DFT results

With PBE0-D3(BJ), we obtain for gaseous Hf(NMe2)2(OH)2 a d(Hf-N), centre to ligand of 2.031 Å, a d(Hf-O), centre to ligand of 1.936 Å, an IAO atomic charge at the Hf center of 1.53 e and a Bader charge of the central Hf atom of 2.58 e.
Calculations on the gas-phase reaction HfCpCl3 + cyclo[NHSiH2NHSiH2] → Hf(cyclo[NSiH2NHSiH2])Cl3 + CpH (second reactant: a molecular model of a silazane ring of two Si; surface modeled: silicon nitride) with ωB97X-D3(BJ) yield a Hf–N internuclear separation for the new bond in the first-listed product of 1.97 Å, a Mayer bond order between the newly bonded Hf and N atoms in the first product of 1.16, a Hirshfeld charge of Hf in the first product of 0.70 e, a r_H–C (new bond in product 2) of 1.11 Å and a Mayer bond order between the newly bonded H and C atoms in the second product of 0.92.
Calculations on the gas-phase reaction Hf(N(CH3)2)3Cp + cyclo[CH2SiH2CH2SiH2] → Hf(CH2SiH2CH2SiH2N(CH3)2)(N(CH3)2)2Cp (second reactant: a molecular model of a carbosilane ring of two Si; surface modeled: a low-k organosilicate) with ωB97X-D3(BJ) yield a length of the first reactant's hafnium–nitrogen bond undergoing reaction of 2.05 Å, a Mayer bond order of the reacting Hf-N bond in the first reactant of 1.04, a Hirshfeld partial charge on the Hf atom of the first reactant of 0.63 e, a Si–C bond length (reacting bond, second reactant) of 1.89 Å, a Mayer bond order (MBO) of the reactive Si–C bond in the second reactant of 1.03 and a Si Hirshfeld charge (reaction site, second reactant) of 0.34 e.
Calculations on the gas-phase reaction HfCp2Cl2 + cyclo[NHSiH2NHSiH2] → Hf(cyclo[NSiH2NHSiH2])CpCl2 + CpH (second reactant: a molecular model of a silazane ring of two Si; surface modeled: silicon nitride) with ωB97X-D3(BJ) yield a Hf–N internuclear separation for the new bond in the first-listed product of 2.00 Å, a Mayer bond order between the newly bonded Hf and N atoms in the first product of 1.07, a Hirshfeld charge of Hf in the first product of 0.61 e, a r_H–C (new bond in product 2) of 1.11 Å and a Mayer bond order between the newly bonded H and C atoms in the second product of 0.92.
Calculations on the second intermediate in the aqueous cleavage of the Hf-N bond of Hf(OH)3-NHHf(OH)3 (a cluster model of the oxidised surface of a nitride of Hf) by H2O2 (keeping its O-O bond) (3 further explicit waters, etchant at 1 mol/L, a path on which the metal first binds the new group; at this point: with the bond whole and a new group other than water on the metal) with B3LYP-D4/C-PCM yield a distance between the central Hf and the leaving N of 2.372 Å.
With ωB97X-D3(BJ), we obtain for the gas-phase reaction Hf(CH3O)3Cp + cyclo[NHSiH2NHSiH2] → Hf(cyclo[NSiH2NHSiH2])(CH3O)2Cp + CH3OH (second reactant: a molecular model of a silazane ring of two Si; surface modeled: silicon nitride) a Hf–N internuclear separation for the new bond in the first-listed product of 2.06 Å, a Mayer bond order between the newly bonded Hf and N atoms in the first product of 0.93, a Hirshfeld charge of Hf in the first product of 0.72 e, a r_H–O (new bond in product 2) of 0.96 Å and a Mayer bond order between the newly bonded H and O atoms in the second product of 0.98.
Calculations on the gas-phase reaction Hf(N(CH3)2)3Cp + cyclo[NHSiH2NHSiH2] → Hf(cyclo[NSiH2NHSiH2])(N(CH3)2)2Cp + HN(CH3)2 (second reactant: a molecular model of a silazane ring of two Si; surface modeled: silicon nitride) with ωB97X-D3(BJ) yield a Hf–N internuclear separation for the new bond in the first-listed product of 2.07 Å, a Mayer bond order between the newly bonded Hf and N atoms in the first product of 0.98, a Hirshfeld charge of Hf in the first product of 0.65 e, a r_H–N (new bond in product 2) of 1.01 Å and a Mayer bond order between the newly bonded H and N atoms in the second product of 0.98.
Calculations on the third intermediate in the aqueous cleavage of the Hf-N bond of Hf(OH)3-NH2 (a cluster model of the oxidised surface of a nitride of Hf) by H2O2 (keeping its O-O bond) (3 further explicit waters, etchant at 1 mol/L, a path on which the metal first binds the new group; at this point: with the bond whole and a new group other than water on the metal) with B3LYP-D4/C-PCM yield a distance between the central Hf and the leaving N of 2.388 Å.
Calculations on the gas-phase reaction Hf(N(CH3)2)4 + SiH(NH2)3 → HfH(N(CH3)2)3 + Si(NH2)3(N(CH3)2) (second reactant: a molecular model of a hydride on nitride; surface modeled: silicon nitride) with ωB97X-D3(BJ) yield a length of the first reactant's hafnium–nitrogen bond undergoing reaction of 2.05 Å, a Mayer bond order of the reacting Hf-N bond in the first reactant of 1.04, a Hirshfeld partial charge on the Hf atom of the first reactant of 0.70 e, a Si–H bond length (reacting bond, second reactant) of 1.49 Å, a Mayer bond order (MBO) of the reactive Si–H bond in the second reactant of 0.95 and a Hirshfeld charge at the Si center of the second reactant of 0.42 e.
With ωB97X-D3(BJ), we obtain for gaseous Hf(NEtMe) (name: (ethylmethylamido)hafnium) an interatomic distance d(Hf-N) of 1.987 Å.